First-principles data

rev-vdW-DF2 run on SiHCl₂ on Si-terminated NiSi₂(111) with 15.6 Ni atoms per nm² preadsorbed, 1.15 nm² cell finished: minimum bond length from adsorbed-species chlorine to surface nickel = 2.35 Å, minimum bond length from adsorbed-species silicon to surface nickel = 2.26 Å, minimum bond length from adsorbed-species hydrogen to surface nickel = 1.62 Å, intra-adsorbate Cl–Si bond length = 2.17 Å, intra-adsorbate Si–H bond length = 1.66 Å